Simulation summary

r2SCAN predicts that La3 Na1 O4 [Pm-3m] has a V/N of 16.3 Å³/atom.